Calculations on an O atom (bonded to 2 In, 1 Ga and 1 Zn; 2.55 Å from the defect) at an O vacancy (charge +2; the missing O was bonded to 1 In, 1 Ga and 1 Zn; nearest metals Zn at 2.0 Å, In at 2.3 Å, Ga at 2.9 Å, Zn at 3.2 Å and Ga at 3.3 Å) in low-density amorphous structure of InGaZnO4 at 4.75 grams per cubic centimetre with r2SCAN meta-GGA (remark: such values missed their lab check; a learned potential made the glass) yield a ¹⁷O NMR quadrupolar coupling parameter C_Q of -3.63 MHz and a quadrupolar asymmetry of 0.74.